Simulation summary

- Ge₄Te₃S (space group R3m): r²SCAN electron effective mass 0.38 mₑ